First-principles data

| Formula | Space group | System | Functional | Remark | Formation energy [eV] |
|---|---|---|---|---|---|
| Sb2STe2 | P3m1 | neutral missing antimony atom (VSb) (site 5 of 6), vs. pure elements, 45 atoms/cell | PBE+D3 | doubtful: it includes the strain energy of another functional's geometry | 1.86 |
| GeSi5 | P3m1 | neutral Si vacancy (site 3 of 10), 48-atom cell, Si-rich | PET-OMat-S (machine-learned potential) | - | 3.21 |